1. amorphous Nd0.5Zn0.5O0.91N0.23 on GaN: r²SCAN with hybrid band edges (remark: a learned potential made the glass; this method failed a lab check: barrier for electrons; 4f levels left out) conduction-edge offset (Nd<sub>0.5</sub>Zn<sub>0.5</sub>O<sub>0.91</sub>N<sub>0.23</sub> relative to GaN) 0.500 eV